Simulation summary

Compound; Space group; Method; Mean atomic volume [Å^3/atom]
ZrSnSe₄; Imm2, No. 44; r2SCAN+rVV10; 26.5